Calculated properties

- amorphous SiO2 with 4.1 F per nm², reaction BuSH → SBu* + H* (by S-H scission, opening one of the surface's Si-O bonds; BuSH = butanethiol), 1.45 nm² cell, gas at 10 Pa: transition-state theory on ωB97M-V//r²SCAN+rVV10 (remark: r2SCAN+rVV10 missed its lab check on sticking probabilities; an unconfirmed saddle; one patch of a glass that a learned potential made; the slab has a lower form; with estimated vibrations) Arrhenius activation energy at 250 °C, relative to the adsorbed state 1.86 eV, log10 of the surface reaction rate constant relative to the adsorbed state, k in s⁻¹, T = 250 °C -5.5, log10 of the rate constant of the reverse reaction in s⁻¹ at 250 °C 0.3, log10 of the forward turnover frequency in s⁻¹ at 250 °C, neglecting the reverse reaction -12.4